DFT results

With optB88-vdW, we obtain for orthorhombic Au3SnSb2 (Fmmm, #69) a density of states within about 0.4 eV of the Fermi level of 0.431 states/eV per atom.
With DFT-HSE06, we obtain for tetragonal In3Sn (I4/mmm, #139) a calculated band gap of 0.00 eV.
With DFT-r2SCAN, we obtain for the (010) surface of NiCu5 (Amm2) (6.3 Å film) a mean distance to the nearest neighbour of 2.420 Å, a distance between the film's outermost nuclei of 4.911 Å and a shortest distance between two atoms of 2.322 Å.
Calculations on a (101) slab of tetragonal CoGe2 (I4/mcm, #140) (3.8 Å film) with DFT-PBEsol yield a work function of 4.77 eV.
Calculations on a (100) slab of monoclinic Co2Pt (C2/m, #12) (7.7 Å film) with HSEsol yield a density of states within about 0.2 eV of the Fermi level of 0.239 states/eV per atom, a spin polarisation near the Fermi level of -7.96 % and a largest spin moment on one atom of 2.332 μB.
With MACE-MPA-0 (machine-learned potential), we obtain for tetragonal La2Ru2SnSi (P4mm, #99) an elastic constant C44 of 18.13 GPa, a Poisson's ratio (Hill average) of 0.275, a longitudinal speed of sound in a polycrystal of 3.671 km/s, a transverse speed of sound in a polycrystal of 2.044 km/s and an elastic Debye temperature of 237.2 K.
Calculations on the (100) surface of Hf2Nb3C2N3 (C2/m) (9.2 Å film) with MVS yield a density of states within about 0.2 eV of the Fermi level of 0.478 states/eV per atom.
Calculations on a Si atom occupying a Ga lattice site (Si_Ga) (site 1 of 2) in tetragonal ordered Ga0.75Al0.25As (P-4m2, #115) (8.33% Si) with WC yield a calculated widest gap near the Fermi level of 0.610 eV and a calculated gap between filled and empty levels of 0.000 eV. Experiment gives Ga0.75Al0.25As (alloy, F-43m) a band gap of 1.81 eV (film, 300 K, direct, reflectivity).
Calculations on the (100) surface of CaIrNiP2 (I-4m2) (3.9 Å film) with TM yield a density of states within about 0.2 eV of the Fermi level of 0.661 states/eV per atom.
With HLE17, we obtain for a Pb atom occupying a Sn lattice site (Pb_Sn) (next to 3 Ge and 1 Si) in monoclinic SnGe4Si (Pm, #6) (1 in 4) a density of states within about 0.4 eV of the Fermi level of 0.051 states/eV per atom.
Calculations on a (110) slab of orthorhombic MoPt2SiGe2 (Pmc2_1, #26) (9.9 Å film) with r²SCAN+rVV10+SOC yield a work function of 4.87 eV.
Calculations on a (010) slab of orthorhombic CaPb2Te3 (Immm, #71) (9.6 Å film) with DFT-HSE06 yield an ionization potential of 4.80 eV.
With TASK, we obtain for monoclinic Zr2Ti2MoC4 (Cm, #8) a density of states within about 0.4 eV of the Fermi level of 0.405 states/eV per atom.
Calculations on a Pt atom occupying a Co lattice site (Pt_Co) in trigonal Zr6CoSi2 (P31m, #157) (1 in 6) with DFT-PBEsol yield a substitution energy of -1.23 eV.
Calculations on Sb4SiS8 (F-43m) with DFT-HSE06 yield a formation energy of -0.30 eV/atom.
With DFT-r2SCAN, we obtain for a Cu atom occupying a Ge lattice site (Cu_Ge) (4-fold site) in tetragonal Ge3N4 (I4_1/amd, #141) (1 in 12) a lattice constant a of 5.831 Å, a lattice constant c of 8.245 Å, a mean distance from the doped site to its 4 nearest neighbours of 1.952 Å and a change in volume per atom of 0.810 %.